Computed values

AlCu₂InS₄(100) surface in I4̄2m, 13.5 Å film / PBEsol / IP: 4.77 eV